- tetragonal ZrSiC₂ in P4̄m2: PBE lowest optical phonon frequency at Γ (imaginary shown as negative) 224.9 1/cm
- Ag3Cu3SnSb in Pmm2, +2% biaxial strain in the (001) plane: PET-OMAD-S (machine-learned potential) V/N 16.6 A^3/atom
- orthorhombic chromium monoboride in Cmcm: PBEsol lowest optical phonon frequency at Γ (imaginary shown as negative) 285.1 1/cm
- monoclinic ScTaCl₈ in P2: PBEsol CBM effective mass 2.58 m_e